Computed values

When HoSnGe [Cmcm, orthorhombic] is calculated with DFT-r2SCAN, the electrons per atom (filled shells, Ge 4s) is 1.4, the band centre from the Fermi level (filled shells, Ge 4s) is -8.35 eV, the electrons per atom (filled shells, Ge 4p) is 2.8 and the band centre from the Fermi level (filled shells, Ge 4p) is -2.68 eV. When LaAg3Ga [Cmcm, orthorhombic] is calculated with DFT-r2SCAN, the electrons per atom (filled shells, La 5d) is 2.1, the band centre from the Fermi level (filled shells, La 5d) is -2.18 eV, the electrons per atom (filled shells, La 4f) is 0.1, the band centre from the Fermi level (filled shells, La 4f) is -1.71 eV, the electrons per atom (filled shells, Ag 4d) is 9.8 and the band centre from the Fermi level (filled shells, Ag 4d) is -5.03 eV. When YMg3Co [P21/m, monoclinic] is calculated with DFT-r2SCAN, the electrons per atom (filled shells, Y 4d) is 2.6, the band centre from the Fermi level (filled shells, Y 4d) is -1.62 eV, the electrons per atom (filled shells, Co 3d) is 8.0 and the band centre from the Fermi level (filled shells, Co 3d) is -1.64 eV. We ran r2SCAN+rVV10 on Rb2BiNpSe4 [P2/m, monoclinic] and found that its electrons per atom (filled shells, Rb 4p) is 6.0, its band centre from the valence band top (filled shells, Rb 4p) is -11.55 eV, its electrons per atom (filled shells, Bi 6s) is 2.0, its band centre from the valence band top (filled shells, Bi 6s) is -10.80 eV, its electrons per atom (filled shells, Bi 6p) is 2.2 and its electrons per atom (filled shells, Np 6d) is 1.9. We ran DFT-r2SCAN on Hf3Ru2Cu [P4/mmm, tetragonal] and found that its electrons per atom (filled shells, Hf 5d) is 3.0, its band centre from the Fermi level (filled shells, Hf 5d) is -2.76 eV, its electrons per atom (filled shells, Ru 4d) is 7.4, its band centre from the Fermi level (filled shells, Ru 4d) is -2.82 eV, its electrons per atom (filled shells, Cu 3d) is 9.6 and its band centre from the Fermi level (filled shells, Cu 3d) is -3.47 eV. When NiGeSe [P21/c, monoclinic] is calculated with DFT-r2SCAN, the electrons per atom (filled shells, Ni 3d) is 8.8, the band centre from the Fermi level (filled shells, Ni 3d) is -2.57 eV, the electrons per atom (filled shells, Ge 4s) is 1.6, the band centre from the Fermi level (filled shells, Ge 4s) is -8.55 eV, the electrons per atom (filled shells, Ge 4p) is 2.5 and the band centre from the Fermi level (filled shells, Ge 4p) is -3.74 eV. We ran DFT-r2SCAN on BaNiCrS3 [Cmcm, orthorhombic] and found that its electrons per atom (filled shells, S 3p) is 5.0 and its band centre from the Fermi level (filled shells, S 3p) is -4.15 eV. When Hf2ZrNi2Pd2P4 [Pm] is calculated with DFT-r2SCAN, the electrons per atom (filled shells, Pd 4d) is 9.2, the band centre from the Fermi level (filled shells, Pd 4d) is -4.02 eV, the electrons per atom (filled shells, P 3p) is 3.8 and the band centre from the Fermi level (filled shells, P 3p) is -4.66 eV.